DFT results

Compound & Case & Method & Remark & Result & measured \\
\hline
film of Bi(0001) on SrO-terminated SrTiO$_3$(001) (cubic perovskite structure) & - & r2SCAN+rVV10 with HSE06 band edges & - & n-SBH 2.18 eV & - \\
AlGaSb$_2$(110)/Mg interface & - & r2SCAN with HSE06 band edges & this method failed a lab check: a barrier's change between two contacts on one III–V crystal; this method failed a lab check: a barrier's change between two nitrides or other such compounds on Si or Ge & n-SBH 0.42 eV; p-SBH 0.42 eV & - \\
Ge(001)/Nb$_6$C$_5$ interface & - & r2SCAN with HSE06 band edges & this method failed its lab check & n-SBH 0.52 eV; p-SBH 0.13 eV & - \\
ZnO(10$\bar{1}$0)/Pt$_2$Si interface & - & r2SCAN with HSE06 band edges & this method failed its lab check & n-SBH -0.06 eV; p-SBH 2.56 eV & - \\
film of Ti(0001) on Al$_2$O$_3$(100) (β-gallia structure) & - & r2SCAN+rVV10 with HSE06 band edges & - & n-SBH 1.77 eV & - \\
Ti$_{0.9}$Sm$_{0.1}$O$_{1.19}$N$_{0.51}$/1L-MoS$_2$ gate stack & - & r2SCAN with hybrid band edges & a learned potential made the glass; this method failed its lab check; 4f levels left out & CBO (barrier for electrons) 0.571 eV; VBO (barrier for holes) 0.584 eV & - \\
Si→Sn substitution at the NiSi(001)/Si(001) junction interface & at a coverage of 1.12 × 10¹⁴ atoms cm⁻² & HSE06 hybrid DFT & an idealized interface; the same calculation in r2SCAN failed its lab check & n-type Schottky barrier height 0.87 eV; Φ$_{Bp}$ 0.28 eV & - \\
film of CuZn(110) on BeO(11$\bar{2}$0) (wurtzite structure) & - & r2SCAN+rVV10 with HSE06 band edges & - & n-SBH 5.30 eV & - \\
β-Ga$_2$O$_3$(001)/V$_2$B$_3$ interface & - & r2SCAN with HSE06 band edges & this method failed its lab check & n-SBH 0.22 eV; p-SBH 3.97 eV & - \\
ZnS(110) [F$\bar{4}$3m] with a ScPd$_3$(110) [Pm$\bar{3}$m] overlayer & - & r2SCAN+rVV10 with HSE06 band edges & this method failed a lab check: a barrier's change between two metals on one substrate & n-SBH 1.63 eV; p-SBH 1.77 eV & - \\
Pt2Si on Si(111), with segregated Cl & - & r2SCAN with HSE06 band edges & this method failed its lab check & n-SBH 0.56 eV; p-SBH 0.56 eV & - \\
Ga$_{0.6}$Nb$_{0.4}$O$_{1.9}$/4H-SiC gate stack & - & r2SCAN with hybrid band edges & a learned potential made the glass; this method failed a lab check: barrier for electrons & CBO (barrier for electrons) -0.005 eV & - \\
6H-SiC(0001)/WN interface & - & r2SCAN with HSE06 band edges & this method failed its lab check & n-SBH 0.58 eV; p-SBH 2.33 eV & WN on SiC (4H): Schottky barrier for electrons 0.91 eV (n-type, before anneal) \\
Gd$_3$Ga$_5$O$_{12}$(110) [Ia$\bar{3}$d] with a RuAl(110) [Pm$\bar{3}$m] overlayer & - & r2SCAN+rVV10 with HSE06 band edges & this method failed a lab check: a barrier's change between two metals on one substrate; 4f levels left out & n-SBH 1.38 eV; p-SBH 3.82 eV & - \\
P6/mmm CoSn(20-21) on P3221 SiO2(10-10) & - & r2SCAN+rVV10 with HSE06 band edges & this method failed a lab check: a barrier's change between two metals on one substrate & n-SBH 3.91 eV; p-SBH 3.96 eV & - \\
ZnTiO$_3$(0001) [R$\bar{3}$] with a LaSe(100) [Fm$\bar{3}$m] overlayer & - & r2SCAN+rVV10 with HSE06 band edges & this method failed a lab check: a barrier's change between two metals on one substrate & n-SBH 0.52 eV; p-SBH 4.24 eV & - \\
H-terminated diamond(001)/NiSi$_2$ interface & - & r2SCAN with HSE06 band edges & this method failed its lab check & n-SBH 4.89 eV; p-SBH 0.40 eV & - \\
AlAs(110)/PdGa interface & - & r2SCAN with HSE06 band edges & this method failed its lab check & n-SBH 0.99 eV; p-SBH 1.00 eV & - \\
Sr$_2$In$_2$O$_5$(100) [Ima2] with a Ni$_3$S$_2$(01$\bar{1}$2) [R32] overlayer & - & r2SCAN+rVV10 with HSE06 band edges & this method failed a lab check: a barrier's change between two metals on one substrate & n-SBH 0.71 eV; p-SBH 1.58 eV & - \\
Sc$_{0.8}$Y$_{0.2}$O$_{1.5}$/GaN gate stack & - & r2SCAN with hybrid band edges & a learned potential made the glass; this method failed a lab check: barrier for electrons & CBO (barrier for electrons) 1.766 eV & - \\
Be$_{0.6}$Mg$_{0.4}$O$_{0.73}$N$_{0.18}$/1L-MoS$_2$ gate stack & - & r2SCAN with hybrid band edges & a learned potential made the glass; this method failed its lab check & CBO (barrier for electrons) 3.146 eV; VBO (barrier for holes) 0.142 eV & - \\
Si(110)/Ru$_2$Si interface, with interfacial Pd & - & r2SCAN with HSE06 band edges & this method failed its lab check & n-SBH 0.64 eV; p-SBH 0.48 eV & - \\
film of Pt$_3$Sn(111) on ZnO(10$\bar{1}$0) (wurtzite structure) & - & r2SCAN+rVV10 with HSE06 band edges & - & n-SBH 0.55 eV & - \\
1L-PdSe$_2$/PdTe$_2$ interface & - & r2SCAN+rVV10 with HSE06 band edges & this method failed a lab check: a barrier's change between two contacts, against spectra & n-SBH 1.001 eV; p-SBH 1.244 eV & - \\
Ba$_{0.8}$Nb$_{0.2}$O$_{1.3}$/GaN gate stack & - & r2SCAN with hybrid band edges & a learned potential made the glass; this method failed a lab check: barrier for electrons & CBO (barrier for electrons) 1.524 eV & - \\
ZrSiO$_4$(110) [I4$_1$/amd] with a Ni$_3$Se$_2$(10$\bar{1}$1) [R32] overlayer & - & r2SCAN+rVV10 with HSE06 band edges & this method failed a lab check: a barrier's change between two metals on one substrate & n-SBH 1.85 eV; p-SBH 4.64 eV & - \\
MoRh3 on ZnO(0001) & - & r2SCAN with HSE06 band edges & this method failed its lab check & n-SBH 0.86 eV; p-SBH 1.64 eV & - \\
1L-ZrSe$_3$/RhTe$_2$ interface & - & r2SCAN+rVV10 with HSE06 band edges & this method failed a lab check: a barrier's change between two contacts, against spectra & n-SBH 0.545 eV; p-SBH 0.679 eV & - \\
film of Sn(100) on Sr$_2$TiO$_4$(001) (K2NiF4 structure) & - & r2SCAN+rVV10 with HSE06 band edges & - & n-SBH 0.50 eV & - \\
Si(111)/Zr$_2$Si interface & - & r2SCAN with HSE06 band edges & - & n-SBH 0.42 eV; p-SBH 0.70 eV & - \\
diamond(110)/Mo$_3$Si interface & - & r2SCAN with HSE06 band edges & this method failed its lab check & n-SBH 4.36 eV; p-SBH 0.93 eV & - \\
film of Ag(001) on ZrO$_2$(100) (polar orthorhombic hafnia structure) & - & r2SCAN+rVV10 with HSE06 band edges & - & n-SBH 1.24 eV & - \\